Computed values

HSE predicts that ordered Cu$_2$Cd$_{0.5}$Zn$_{0.5}$SnS$_4$ in P$\bar{4}$2m (+1% biaxial strain in the (001) plane, other dimensions held) has a calculated minimum vertical band gap of 1.061 eV.